## non-crystalline InGaZnO4 formed by cooling at 270 kelvin per picosecond, Ga atom (bonded to 4 O and 1 H; to 5 O without the defect; 1.72 Å from the defect) at an O vacancy holding one H (charge -1; as H on metal; the missing O was bonded to 1 In, 1 Ga and 1 Zn; nearest metals Zn at 1.5 Å, Ga at 2.0 Å, In at 2.8 Å, In at 3.2 Å and Ga at 3.3 Å)
LAK on r2SCAN geometries results
remark: such values missed their lab check; a learned potential made the glass; it may ionize in a larger cell; metals trap two of the electrons, and in HSE06 such forms are almost never as stable as charge +1
⁷¹Ga quadrupolar coupling constant C_Q: 9.8 MHz